DFT results

According to ωB97X-D3(BJ), gaseous SF6⁻ (doublet, anion of: sulfur hexafluoride) has a q_Hirshfeld(S) of 0.46 e, a lowest F Hirshfeld atomic charge of -0.37 e, a maximum Hirshfeld partial charge among the F atoms of -0.17 e, a Hirshfeld spin density on S of 0.25, a min. Hirshfeld spin on one F atom of 0.03 and a most positive spin population of an individual fluorine atom from Hirshfeld analysis of 0.28.
According to ωB97X-D3(BJ), gaseous SO2⁺ (doublet, cation of: sulfur dioxide) has a q_Hirshfeld(S) of 0.91 e, a Hirshfeld atomic charge of each O of 0.04 e, a Hirshfeld spin density on S of 0.39 and a Hirshfeld spin on each O of 0.31.